Simulation summary

| Compound | Space group | System | Method | Remark | Principal ¹⁷O hyperfine value (smallest in size) [MHz] | Principal ¹⁷O hyperfine value (middle in size) [MHz] | Principal ¹⁷O hyperfine value (largest in size) [MHz] | Core-polarization part of the isotropic ¹⁷O hyperfine coupling [MHz] |
|---|---|---|---|---|---|---|---|---|
| alpha-quartz SiO2 | P3221 | Tc on Si's site, charge +2, spin 1/2, about C2 symmetry, nucleus: O with 1 Si at 1.74 Å and 1 Tc at 1.74 Å, 1.74 Å from the atom with the most spin, mean of 2 alike | HSE06 | - | 10.1 | 13.3 | -48.9 | 13.9 |
| rutile GeO<sub>2</sub> | - | substitutional F on the O site complexed with a vacant Ge site (F<sub>O</sub>–Va<sub>Ge</sub>), charge -2, spin 1/2, about Cs symmetry, nucleus: O with 3 Ge at 1.87 to 1.92 Å, 2.65 Å from the atom with the most spin, mean of 2 alike | HSE06 | - | -0.15 | -0.42 | -11.3 | 2.63 |
| bixbyite In2O3 | Ia-3 | interstitial F next to interstitial H, charge +1, spin 1/2, about C1 symmetry, nucleus: O with 4 In at 2.09 to 2.40 Å, 2.45 Å from the atom with the most spin | HSE06 | the defect's images may have set the spin's place | 38.3 | 38.5 | -164 | 59.1 |
| monoclinic HfO<sub>2</sub> | - | substitutional In on the Hf site (In<sub>Hf</sub>), charge +1, spin 1, about C1 symmetry, nucleus: O with 2 Hf at 2.14 to 2.29 Å and 1 In at 2.21 Å, with the most spin | HSE06 | a lower, rearranged state exists | 35.8 | 39.1 | -146 | 53.2 |
| zincite (OZn) | - | substitutional C on the O site (C<sub>O</sub>), charge -1, spin 1/2, about C1 symmetry, nucleus: O with 4 Zn at 1.96 to 2.04 Å, 3.19 Å from the atom with the most spin | HSE06 | - | -19.8 | -19.9 | -37.5 | 4.59 |
| HfZrO4 | Pc | vacancy of Hf next to a vacancy of O, polar orthorhombic phase, Hf and Zr in alternate (001) planes, charge -1, spin 1/2, on the O site with 2 Hf and 1 Zr at a mean 2.11 Å, about C1 symmetry, nucleus: O with 1 Hf at 2.09 Å and 2 Zr at 2.10 to 2.12 Å, 2.72 Å from the atom with the most spin | HSE06 | this charge is never the stable one | -1.49 | -1.74 | -11.7 | 2.63 |
| rutile O<sub>2</sub>Sn | - | vacant Sn site complexed with H in an interstitial position (Va<sub>Sn</sub>–H<sub>i</sub>), charge -2, spin 1/2, about C1 symmetry, nucleus: O with 3 Sn at 2.07 to 2.08 Å, 2.65 Å from the atom with the most spin | HSE06 | - | -0.16 | -0.83 | -33.2 | 8.86 |
| alpha-Al2O3 | R-3c | In on Al's site, charge -1, spin 1/2, about C3 symmetry, nucleus: O with 3 Al at 1.80 to 1.90 Å and 1 In at 2.10 Å, 2.1 Å from the atom with the most spin, mean of 3 alike | HSE06 | this charge is never the stable one | -133 | -133 | -181 | 10.9 |